Simulation summary

Formula  Space group  System  Method  Remark  Engineering shear strain γ at the ideal shear strength [%]
Nb  Im$\bar{3}$m  fully relaxed (110)[1$\bar{1}$0] shear deformation  r²SCAN  not checked against measurements; in r2SCAN an instability sets in before the peak  21
molybdenum phosphide (MoP)  P$\bar{6}$m2  WC-type, (0001)[2$\bar{1}$$\bar{1}$0] shear, other stress components relaxed  GGA-PBEsol  not checked against measurements; in r2SCAN an instability sets in before the peak  28
Ru$_2$Al$_3$ intermetallic  I4/mmm  Os$_2$Al$_3$-type, (001)[010] shear, other stress components relaxed  r²SCAN  not checked against measurements  22.9
CoSn  P6/mmm  CoSn-type structure, in shear on (0001) along [-12-10], other stresses relaxed  RPBE  not checked against measurements  28